Simulation summary

A-lanthanum sesquioxide, B_i diffusion, path: the lowest for long-range travel within one plane, charge -1; HSE06 (remark: a change of spin could lower the barrier; a rival form or path lies close; the supercell may bias an open shell's anisotropy; not checked against measurements); strain derivative of the migration barrier for biaxial strain in the (001) plane (tensile positive): -6 meV/%; (∂Em/∂ε)_min over orientations, uniaxial stress along [100], tension positive: -53 meV/%; highest change in migration barrier per unit tensile strain over all orientations, uniaxial stress along [100]: 53 meV/%
zircon-type ZrSiO4, Cu_i diffusion, path: the lowest for long-range travel along one line, charge +2; r²SCAN (remark: the supercell may bias an open shell's anisotropy; not checked against measurements); strain derivative of the migration barrier for biaxial strain in the (001) plane (tensile positive): -25 meV/%; strain derivative of the migration barrier for uniaxial stress along [100] (tensile strain positive): -12 meV/%
theta-Al2O3 (space group C2/m), Ru migration by the interstitial mechanism, path: the lowest for long-range travel along one line, charge +1; r²SCAN (remark: the supercell may bias an open shell's anisotropy; a doubtful electronic state; not checked against measurements); strain derivative of the migration barrier for biaxial strain in the (001) plane (tensile positive): -22 meV/%; strain derivative of the migration barrier for uniaxial stress along [100] (tensile strain positive): 9 meV/%
rhombohedral lanthanum aluminium oxide (space group #167), Co_i diffusion, path: the lowest for long-range travel, charge 0; PBEsol (remark: rough, as the host's stress is far from linear; a rival form or path lies close; the supercell may bias an open shell's anisotropy; depends on the cell's size; not checked against measurements); strain derivative of the migration barrier for biaxial strain in the (001) plane (tensile positive): -32 meV/%; (∂Em/∂ε)_min over orientations, uniaxial stress along [100], tension positive: -52 meV/%; highest change in migration barrier per unit tensile strain over all orientations, uniaxial stress along [100]: 54 meV/%